First-principles data

Formula & Symmetry & Functional & Remark & Energy of mixing from Al and In in the Fm-3m structure [meV/atom] \\
\hline
AlIn3 & Pm-3m & MACE-MPA-0 (machine-learned potential) & doubtful: the cell and its end members may not have kept one structure & 117.3 \\
tetragonal ordered Al$_{0.5}$In$_{0.5}$ & P4/mmm, tetragonal & PBEsol & doubtful: the cell and its end members may not have kept one structure & 157.5 \\